We ran r2SCAN shifted to the HSE06 gap on KPaUO6 in Imma and found that its refractive index at long wavelengths is 1.89, its electronic permittivity is 3.56, its refractive index at 589 nm is 1.94, its birefringence at long wavelengths is 0.004, its birefringence at 589 nm is 0.011 and its Abbe number is 24.

We ran r2SCAN shifted to the HSE06 gap on ordered Mg₀.₁₂₅Zn₀.₈₇₅Se in F4̄3m and found that its refractive index at long wavelengths is 2.41, its electronic permittivity is 5.82, its refractive index at 589 nm is 2.57, its onset of direct absorption at 1 per μm is 2.51 eV, its theoretical onset above band gap is 0.02 eV and its onset of direct absorption at 10 per μm is 3.72 eV.

We ran r2SCAN shifted to the HSE06 gap on ThCrBaN₄ in P2₁/m and found that its refractive index at long wavelengths is 2.51, its electronic permittivity is 6.28, its refractive index at 589 nm is 2.68, its birefringence at long wavelengths is 0.197, its birefringence at 589 nm is 0.252 and its Abbe number is 10.

When Zn₄B₆O₁₃ in I4̄3m is calculated with r2SCAN shifted to the HSE06 gap, the refractive index at long wavelengths is 1.71, the electronic permittivity is 2.92, the refractive index at 589 nm is 1.72, the Abbe number is 68, the onset of direct absorption at 1 per μm is 5.92 eV and the theoretical onset above band gap is 0.44 eV. When it is measured, the refractive index is 1.7464 (at 589 nm).

We ran r2SCAN+U shifted to the HSE06 gap on vanadium trioxide (V₂O₃) in Iba2 and found that its refractive index at long wavelengths is 2.25, its electronic permittivity is 5.04, its refractive index at 589 nm is 2.38, its birefringence at long wavelengths is 0.028, its birefringence at 589 nm is 0.064 and its onset of direct absorption at 1 per μm is 2.57 eV.

When Sc₂Cs₃Cl₉ in R3̄c is calculated with r2SCAN+rVV10 shifted to the HSE06 gap, the refractive index at long wavelengths is 1.75, the electronic permittivity is 3.06, the refractive index at 589 nm is 1.78, the birefringence at long wavelengths is 0.018, the birefringence at 589 nm is 0.020 and the Abbe number is 36.

We ran r2SCAN shifted to the HSE06 gap on Zr₂ZnF₁₁ in C2/c and found that its refractive index at long wavelengths is 1.71, its electronic permittivity is 2.94, its refractive index at 589 nm is 1.97, its birefringence at long wavelengths is 0.305, its birefringence at 589 nm is 0.676 and its onset of direct absorption at 1 per μm is 2.25 eV.

When C₇H₉Cl₃GaN in P1̄ is calculated with r2SCAN+rVV10 shifted to the HSE06 gap, the refractive index at long wavelengths is 1.70, the electronic permittivity is 2.89, the refractive index at 589 nm is 1.73, the birefringence at long wavelengths is 0.197, the birefringence at 589 nm is 0.224 and the Abbe number is 30.